First-principles data

Compound, Space group, System, Method, Workfunction [eV]
CaRhSn2, Cmcm, (041) surface, r2SCAN meta-GGA, 3.7
Eu-Y-In compound EuYIn, P6_3/mmc, (0001) slab, r2SCAN meta-GGA, 2.4
nickel boride (Ni5B2), C2/c, "(111) slab, spin-paired calculation", RPBE, 4.4
TiNiSi-type NbOsSi, -, (111) slab, r2SCAN meta-GGA, 4.5
Fe-Ga-Al compound Fe6GaAl5, Cmmm, (100) slab, r2SCAN meta-GGA, 4.5
yttrium zirconium antimonide (Y3Zr2Sb3), P6_3/mcm, (11-22) slab, r2SCAN+rVV10, 3.4
Ta-Nb-W compound Ta4Nb2W3, I4/mmm, (110) slab, r2SCAN meta-GGA, 4.8
hafnium niobium carbide (HfNbC2), R-3m, (10-14) slab, r2SCAN+rVV10, 3.6